First-principles data

We ran r²SCAN+U on Fe5Ti3O12 [P1, no. 1] and found that its formation energy per atom is -2.4 eV/atom.
When N2SeS2O2 [C2/c] is calculated with r²SCAN+D4, the V/N is 18 Å^3/atom.
We ran r²SCAN+rVV10 on RaSrAt4 [Pm, no. 6] and found that its formation energy per atom is -1.7 eV/atom.
We ran r²SCAN on Tl2CdSnTe4 [I-42m, no. 121] and found that its optical dielectric constant calculated with r2SCAN is 11.74.
We ran r²SCAN on ScSiB [Imma, no. 74] and found that its V/N is 13 Å^3/atom.
When RaVHO2 [Cmcm] is calculated with r²SCAN+U+rVV10, the theoretical smallest direct band-gap energy Eg,dir is 1.53 eV.
We ran PBE on K2Mg4SnSb2 [I4/mmm, no. 139] and found that its density is 3.26 g cm⁻³, its decomposition energy (negative if stable) is -2 meV atom⁻¹ and its cohesive energy is 2.28 eV/atom.
When Ba2TmPaO6 [Fm-3m, no. 225] is calculated with r²SCAN, the formation energy per atom is -3.7 eV/atom.
We ran r²SCAN on CaBeVN3 [P2_1, no. 4] and found that its theoretical band gap is 2.1 eV.
We ran PBE on LiNbRh2 [Fm-3m] and found that its magnetization M is 0.0 μ_B/atom.
We ran r²SCAN on Ti2SnB2 [P-6m2, no. 187] and found that its formation energy per atom is -0.8 eV/atom.
When MgNb2Ni3Sn3 [I-4m2] is calculated with r²SCAN, the formation energy per atom is -0.3 eV/atom.
We ran PBE on pyrite-type palladium diantimonide and found that its magnetization M is 0.0 μ_B/atom.
When LiGeN [P3m1, no. 156] is calculated with vdW-DF-cx, the density is 4.29 g cm⁻³.
We ran r²SCAN on ordered LiMg0.75Hg0.25 [R3m, no. 160] and found that its V/N is 19 Å^3/atom.
When Na4TlF5 [R-3m] is calculated with HSE06, the theoretical band gap is 2.6 eV.